The initial uptake of MoCl5 after the inhibitor pivalic acid (100 Pa; a layer with a one-molecule gap in each cell wherever it stays) on Mo(110) (bare) against a-Si3N4 terminated by NH2 at 4.3 per nm² and NH at 4.3 per nm² (10 Pa precursor partial pressure) was studied in transition-state theory on rev-vdW-DF2//r2SCAN+rVV10 (no better than guessing on published processes) (remark: this method missed its lab check on sticking probabilities; first steps on ideal surfaces, not a film's selectivity; one patch of a glass that a learned potential made; the slab has a lower form; this approach missed its lab check on selectivity; uptake on Si3N4 is rough), where its log10 of the relative uptake rate on Mo(110) versus Si3N4 at 250 °C equals 3.3.